When the (001) facet of monoclinic Ca2Sr5 in No. 15 (5.3 Å thin film) is calculated with DFT (PBEsol), the calculated band gap is 0.00 eV.